Calculated properties

1. hexagonal MoC (P-6m2), point defect Ni_Mo, rich limits set by the pure elements or spontaneous vacancies, ignoring other compounds: RPBE on r2SCAN geometries (remark: not checked against measurements) Ni impurity formation energy in the Mo-rich limit, referenced to bulk Ni 2.90 eV, Ni impurity formation energy in the C-rich limit, referenced to bulk Ni 2.53 eV
2. hexagonal MoP (P-6m2), vanadium interstitial: RPBE on r2SCAN geometries (remark: not checked against measurements) heat of solution of V from bulk vanadium 4.89 eV